First-principles data

- Cs3PbLa4Ta5O21 (space group P1): DFT-HSE06 calculated smallest direct band-gap energy Eg,dir 4.58 eV
- InAl2As3 (space group Cmc2_1): DFT-HSE06 calculated smallest direct band-gap energy Eg,dir 2.08 eV
- luzonite Ga3AlAs4 (space group P-43m): DFT-HSE06 calculated smallest direct band-gap energy Eg,dir 1.74 eV; vs experiment: Ga0.75Al0.25As (alloy, F-43m): band gap = 1.81 eV (film, 300 K, direct, reflectivity)
- Mg7Be16N15 (space group C2/m): SCAN calculated smallest direct band-gap energy Eg,dir 1.37 eV
- arsenious oxide (space group Pccn): DFT-HSE06 calculated smallest direct band-gap energy Eg,dir 3.95 eV, calculated Eg^SOC 3.95 eV; vs experiment: As2O3 (monoclinic, P21/c): band gap = 4.0 eV; As2O3 (phase not stated): band gap = 4.0 eV
- NaLiSrGeO4 (space group I-4): DFT-HSE06 calculated smallest direct band-gap energy Eg,dir 5.65 eV, calculated density 4.17 g/cm³, ΔE vs. competing phases 13 meV atom⁻¹
- Na2Ca4(O2)5 (space group P2_1/c): DFT-HSE06 calculated smallest direct band-gap energy Eg,dir 4.67 eV
- Y2ScIrO6 (space group P21/c): DFT-HSE06 calculated smallest direct band-gap energy Eg,dir 3.74 eV
- ilmenite-type calcium metaplumbate (space group R-3): DFT-HSE06 calculated smallest direct band-gap energy Eg,dir 3.06 eV, calculated Eg^SOC 2.84 eV
- Ba3GaTe4Br (space group I4/mcm): DFT-PBEsol calculated smallest direct band-gap energy Eg,dir 1.32 eV
- In7Cl9 (space group Pa-3): DFT-HSE06 calculated smallest direct band-gap energy Eg,dir 2.71 eV
- LuIn3Se6 (space group R3), no spin: r2SCAN+rVV10 calculated smallest direct band-gap energy Eg,dir 0.92 eV
- AgBiS (space group Pnma): DFT-r2SCAN calculated smallest direct band-gap energy Eg,dir 0.13 eV
- Ba3Y2O6 (space group I4/mmm): DFT-HSE06 calculated smallest direct band-gap energy Eg,dir 3.99 eV
- TaNCl2 (space group C2/m): DFT-HSE06 calculated smallest direct band-gap energy Eg,dir 3.21 eV, calculated Eg^SOC 3.20 eV
- RbGdO2 (space group R-3m): DFT-HSE06 calculated smallest direct band-gap energy Eg,dir 5.00 eV, calculated Eg^SOC 4.93 eV
- ZnB6N6 (space group P-1): DFT-HSE06 calculated smallest direct band-gap energy Eg,dir 0.54 eV
- CdIn4P4Se (space group R3m): DFT-HSE06 calculated smallest direct band-gap energy Eg,dir 1.25 eV, calculated Eg^SOC 1.21 eV
- CaYGaGeO6 (space group Pm): DFT-r2SCAN calculated smallest direct band-gap energy Eg,dir 4.12 eV
- BiInF6 (space group R-3): HSE06+D3 calculated smallest direct band-gap energy Eg,dir 6.16 eV, calculated Eg^SOC 5.27 eV, calculated density 5.43 g/cm³, ΔE vs. competing phases 48 meV atom⁻¹
- HgZn2Si3As6 (space group I2_12_12_1): DFT-r2SCAN calculated smallest direct band-gap energy Eg,dir 1.04 eV
- K3(N3)S (space group Pnma): DFT-HSE06 calculated smallest direct band-gap energy Eg,dir 2.63 eV
- Cd2PoSe (space group I-42d): DFT-HSE06 calculated smallest direct band-gap energy Eg,dir 0.61 eV, calculated Eg^SOC 0.08 eV, calculated density 6.36 g/cm³, ΔE vs. competing phases 17 meV atom⁻¹
- anhydrous magnesium chloride (space group P4_2/mnm): DFT-HSE06 calculated smallest direct band-gap energy Eg,dir 6.08 eV; vs experiment: MgCl2 (R-3m): band gap = 9.2 eV
- Ca2HfTiO6 (space group R3): DFT-r2SCAN calculated smallest direct band-gap energy Eg,dir 4.37 eV
- silver(I) cyanide (space group R3m): DFT-HSE06 calculated smallest direct band-gap energy Eg,dir 4.68 eV, calculated Eg^SOC 4.08 eV
- ZnSCl2 (space group C2): DFT-HSE06 calculated smallest direct band-gap energy Eg,dir 4.17 eV
- BaMg5Ge3 (space group Pnma): DFT-HSE06 calculated smallest direct band-gap energy Eg,dir 0.24 eV, calculated Eg^SOC 0.21 eV
- GaSiHS (space group Pnma): DFT-HSE06 calculated smallest direct band-gap energy Eg,dir 2.78 eV
- Cs2LaSb4O12Cl (space group R-3): DFT-HSE06 calculated smallest direct band-gap energy Eg,dir 4.10 eV
- lithium ditellurite (space group Pbcn): DFT-HSE06 calculated smallest direct band-gap energy Eg,dir 4.37 eV
- Li2MgSiTe3Se (space group Pna2_1): DFT-HSE06 calculated smallest direct band-gap energy Eg,dir 2.73 eV, calculated Eg^SOC 2.49 eV